Calculated properties

Within r2SCAN+rVV10, the reaction W-O + NH3 → W-NH2 + H-O of one molecule with one W-O bond in glassy WO$_{3}$ (at one 1.7 Å bond picked as typical, with the attacked W bonded to 5 O, and the leaving O to 1 W, with the molecule beside it, before it reacts) (remark: a learned potential made the glass; its cells are open ones, with large voids) is found to have an interatomic distance from the attacked W center to the leaving-group O of 1.70 angstrom, a distance of the molecule's nitrogen atom from the attacked tungsten atom of 2.27 angstrom, a N(molecule)–H(transferred) distance of 1.02 angstrom and a r(leaving O···transferred H) of 2.62 angstrom.